First-principles data

| Formula | Space group | System | Functional | Remark | Result |
|---|---|---|---|---|---|
| HNMe2 adsorbed on α-quartz SiO2(10-10) with 7.6 vicinal silanols per nm² | - | coverage 0.76 per nm², intact | r2SCAN+rVV10 | at best metastable, as a reacted form is lower in r2SCAN+rVV10 | deformation energy of the surface 0.80 eV; deformation energy of the adsorbate 0.03 eV; interaction energy of the deformed adsorbate and surface -1.70 eV; nonlocal dispersion term of the adsorption energy -0.20 eV |
| amorphous indium gallium zinc oxide with an atomic ratio of In:Ga:Zn = 10:1:1 | - | O atom (bonded to 4 In at 2.10 to 2.28 Å), defect-free, melt-quenched sample 7 | HSE06 on r2SCAN geometries | such values missed their lab check; a learned potential made the glass | quadrupole coupling C_Q of ¹⁷O 1.79 MHz |
| amorphous indium gallium zinc oxide with an atomic ratio of In:Ga:Zn = 2:1:1 | - | Ga atom (bonded to 4 O; 3.37 Å from the defect) at an O vacancy holding one H (charge +1; as H on metal; the missing O was bonded to 3 In and 1 Zn; nearest metals In at 2.0 Å, Zn at 2.0 Å, In at 2.3 Å, In at 2.4 Å and Ga at 3.2 Å) | LAK on r2SCAN geometries | such values missed their lab check; a learned potential made the glass | quadrupole coupling C_Q of ⁷¹Ga 17.9 MHz |
| HfSiO4 | I41/amd | Al on Si's site next to Ti on Hf's site, charge +2, spin 3/2, about C1 symmetry, nucleus: Si with 4 O at 1.60 to 1.66 Å, 3.52 Å from the atom with the most spin | r2SCAN on HSE06 geometries | - | net spin on the atom (in its Voronoi cell) -0.010 electrons |
| cubic Y2O3 | Ia-3 | Ca on Y's site next to Ca on Y's site, charge -1, spin 1/2, on the Y site with 6 O at a mean 2.28 Å and the Y site with 6 O at a mean 2.28 Å, about C1 symmetry, nucleus: O with 3 Y at 2.25 to 2.28 Å and 1 Ca at 2.31 Å, 2.93 Å from the atom with the most spin | HSE06 hybrid DFT | this charge is never the stable one | net p spin on the atom (in its PAW sphere) 0.045 electrons |
| β-Ga2O3 | - | Ge-for-Ga substitution next to a N-for-O substitution (Ge_Ga–N_O), most stable configuration of each charge state | HSE06 hybrid DFT | the pair may not be bound; the supercell may bias an open shell's anisotropy; its two charges lie on unlike sites or axes; not checked against measurements | transition level above the valence band top at a hydrostatic volume change of -1.5% (+2/+1) 1.065 eV; transition level above the valence band top at a hydrostatic volume change of +1.5% (+2/+1) 1.088 eV; transition level above the valence band top at -2% biaxial strain in the (001) plane (+2/+1) 0.862 eV; transition level above the valence band top at +2% biaxial strain in the (001) plane (+2/+1) 1.164 eV; transition level above the valence band top at -1% strain under uniaxial stress along [100] (+2/+1) 1.006 eV; transition level above the valence band top at +1% strain under uniaxial stress along [100] (+2/+1) 1.144 eV |
| amorphous Ga-Zn oxide (Ga:Zn = 1:5) | - | Zn atom (bonded to 5 O at 1.93 to 2.49 Å), defect-free, quenched sample 7 | HSE06 on r2SCAN geometries | such values missed their lab check; a learned potential made the glass | quadrupole coupling C_Q of ⁶⁷Zn -30.0 MHz |
| Zr(CH3)I3 adsorbed on the ZrAl3(110) surface, D0₂₃ structure, Al-terminated | - | - | r2SCAN+rVV10//rev-vdW-DF2 | the same calculation in rev-vdW-DF2 missed its lab check | formation energy (against Zr(s), CH4(g), HI(g) and H2(g)) -6.27 eV |
| TaN | No. 189 | Mn-for-Ta substitution (Mn_Ta), energetically preferred site among the inequivalent ones | optB86b-vdW on r2SCAN geometries | not checked against measurements; may not be converged with the cell's size | solution energy (against bulk Mn and bulk Ta) 1.94 eV |
| In vacancy near the heterointerface of In0.5Ga0.5As grown pseudomorphically on InP(001) | - | In0.5Ga0.5As side of interface 1, depth 2.2 Å, 4 As first neighbours | r2SCAN meta-GGA | one site in one model; the defect moves or rebonds away from this site; not converged with the cell's size; a broken-symmetry spin state; the same calculation in HSE06 missed its lab check | effective correlation energy U (charge 0) -0.25 eV; effective correlation energy U (charge -1) -0.08 eV |
| Rh(111) with no preadsorbed species | - | band of the skeletal bend at C bonded to Ni, O and Rh (mixed with the antisymmetric Ni-C stretch of C bonded to Ni, O and Rh; the lower in wavenumber of 2 such; one mode per cell) at the reacting site after the step Ni(CO)4 → Ni(CO)3* + CO*, simulation cell of 1.0 nm² | rev-vdW-DF2 | such values missed their lab check in r2SCAN+rVV10; the product may have lower forms | harmonic wavenumber 300 cm-1 |
| 4H-SiC | - | Cl-for-C substitution next to a vanadium-for-Si substitution, 4H polytype, charge +1, spin 3/2, on the quasi-cubic site of C and the quasi-cubic site of Si, about Cs symmetry, nucleus: C with 4 Si at 1.87 to 1.89 Å, 5.9 Å from the atom with the most spin | HSE06 hybrid DFT | - | isotropic ¹³C hyperfine coupling a 9.69 MHz; axial ¹³C hyperfine coupling b (A∥ = a + 2b) 0.46 MHz; net spin on the atom (in its Voronoi cell) 0.027 electrons; net s spin on the atom (in its PAW sphere) 0.004 electrons; net p spin on the atom (in its PAW sphere) 0.004 electrons |